DFT results

With vdW-DF3-opt2, we obtain for Ta$_{3}$W$_{2}$Mo (100) (P2/m) (11.2 Å film) a density of states within about 0.2 eV of the Fermi level of 0.929 states/eV per atom.
Calculations on a (010) film of CaIr$_{2}$B$_{2}$ (about 9 Å thick, with Gd for the outermost Ca) with GGA-PBEsol yield a density of states within about 0.2 eV of the Fermi level of 0.425 states/eV per atom, a spin polarisation near the Fermi level of -19.89 % and a largest spin moment on one atom of 6.920 μB.
Calculations on PdAuSn$_{6}$Sb$_{2}$ (100) (C2) (5.8 Å film) with DFT-LDA yield a density of states within about 0.2 eV of the Fermi level of 0.479 states/eV per atom.
With r²SCAN, we obtain for Ti$_{2}$NiAu (110) (P4mm) (11.1 Å film) a density of states within about 0.2 eV of the Fermi level of 0.705 states/eV per atom.
Calculations on TiTe$_{2}$ (titanium ditelluride) (R$\bar{3}$m) with r2SCAN+D3(BJ) yield a density of states within about 0.2 eV of the Fermi level of 0.412 states/eV per atom and a mean Fermi velocity of 4.042 10⁵ m/s.
Calculations on TiNbGe (10$\bar{1}$0) (P$\bar{6}$2m) (11.9 Å film) with HSE yield a density of states within about 0.2 eV of the Fermi level of 0.548 states/eV per atom.
With HSE, we obtain for Mo$_{3}$Cr (P4/mmm) (remark: doubtful) a density of states within about 0.2 eV of the Fermi level of 0.324 states/eV per atom.
With r²SCAN, we obtain for the (101) surface of Mn3Ni2 (P4/mmm) (10.8 Å film) a density of states within about 0.2 eV of the Fermi level of 0.472 states/eV per atom, a spin polarisation near the Fermi level of -31.56 % and a largest spin moment on one atom of 4.235 μB.
With HSE, we obtain for Y$_{2}$BiTe (11$\bar{2}$0) (R$\bar{3}$m) (6.6 Å film) a density of states within about 0.2 eV of the Fermi level of 0.294 states/eV per atom.
Calculations on the (001) surface of orthorhombic LuFeO3 (Pnma) (10.1 Å film) with GGA-PBEsol yield a density of states within about 0.2 eV of the Fermi level of 0.441 states/eV per atom, a spin polarisation near the Fermi level of -99.90 % and a largest spin moment on one atom of 3.486 μB.
With r2SCAN+SOC, we obtain for Ru$_{3}$Ga$_{2}$Al (100) (Cmmm) (4.2 Å film) a density of states within about 0.2 eV of the Fermi level of 1.282 states/eV per atom.
Calculations on a (10-10) film of Sc3NiAl3Si2 (about 11 Å thick (on the ordered crystal's own axes)) with mBEEF yield a density of states within about 0.2 eV of the Fermi level of 0.305 states/eV per atom.
Calculations on Pd$_{2}$AsTe (11$\bar{2}$0) (P$\bar{6}$m2) (6.0 Å film) with HSE yield a density of states within about 0.2 eV of the Fermi level of 0.375 states/eV per atom.
Calculations on the (100) surface of Ti8In (I4/mmm) (8.9 Å film) with r2SCAN+D3(BJ)-ATM yield a density of states within about 0.2 eV of the Fermi level of 1.469 states/eV per atom.
With BEEF-vdW, we obtain for Hf$_{2}$ZnSi (100) (P2$_{1}$/m) (9.9 Å film) a density of states within about 0.2 eV of the Fermi level of 0.763 states/eV per atom.
With r2SCAN+SOC, we obtain for the (11-20) surface of V6Mo (R-3) (16.7 Å film) a density of states within about 0.2 eV of the Fermi level of 1.408 states/eV per atom.